First-principles data

According to r²SCAN+rVV10, MnNi₂SnN [P4/mmm] (remark: doubtful: the cell and its end members may not have kept one structure) has a ΔH_mix relative to Mn₃SnN (Pm3̄m) and Ni₃SnN (Pm3̄m) of -63.21 meV atom⁻¹.

At the hybrid DFT (HSE06) level, Mn₅NiSn₂N₂ [I4/mmm] (remark: doubtful: it includes the strain energy of another functional's geometry) shows a ΔH_mix relative to Mn₃SnN (Pm3̄m) and Ni₃SnN (Pm3̄m) of -49.31 meV atom⁻¹.